- surface step TaBr5* + Al* → TaBr4* + AlBr* on the Al-terminated Al3Ta(110) surface carrying 17.2 preadsorbed Al per nm², 1.4 nm² surface supercell: r²SCAN+rVV10//rev-vdW-DF2 (remark: the same calculation in rev-vdW-DF2 missed its lab check on clean surfaces' barriers; the saddle has no imaginary mode on a rigid slab; the clean surface was searched harder than the layer) change in apparent activation energy relative to the clean surface, both measured from the gas phase 0.93 eV
- the reaction Ir(hfac)(CO)2* → Ir(hfac)(CO)* + CO* on Ir(111) precovered with 7.4 Si per nm², 1.61 nm² cell, hfac: hexafluoroacetylacetonate: optB88-vdW//rev-vdW-DF2 (remark: the same calculation in rev-vdW-DF2 missed its lab check on clean surfaces' barriers; the barrier may be too high, as the path starts above the reactants' lowest state; it binds differently on the clean surface) change in apparent activation energy relative to the clean surface, both measured from the gas phase 0.89 eV